First-principles data

Mg3Pt6CoNi2 (space group C2/m, monoclinic); DFT (PBEsol); enthalpy of mixing ΔH_mix from the Cmmm end members MgPt2Ni and MgPt2Co: -1.783 meV atom⁻¹; isotropic Poisson ratio (VRH): 0.309; polycrystalline longitudinal sound velocity: 4.577 km/s; isotropic aggregate VS: 2.408 km/s; θD from the mean sound velocity: 333.3 K
ordered Ge0.875Si0.125 (space group Cm, monoclinic); DFT-LDA; calculated lowest direct band-gap energy E_dir: 0.229 eV
VWO2 (space group R-3m, rhombohedral); r2SCAN meta-GGA; formation energy per atom: -1.59 eV/atom
FeCo2Pd (space group P4mm, tetragonal); vdW-DF-cx; magnetization M: 1.59 μB/atom
CaGe (space group Cmcm, orthorhombic), +3% equibiaxial strain in (001); HSE06 hybrid DFT; volume per atom: 26.0 Å³/atom
Ti2RhSi2 (space group P4/mbm, tetragonal); OFR2 (remark: doubtful: it includes the strain energy of another functional's geometry); formation energy per atom: -0.88 eV/atom
AlB2-type hafnium diboride, under uniaxial strain of -1% in the [1-100] direction; HSE06 hybrid DFT; near-Fermi-level density of states (DOS, window half-width ≈ 0.2 eV): 0.086 states/eV per atom; elastic strain energy: 1.925 meV atom⁻¹; uniaxial tensile stress (negative in compression): -6.251 GPa
MgIrCuGa (space group F-43m, cubic); MACE-MPA-0 (machine-learned potential); bulk elastic modulus: 129 GPa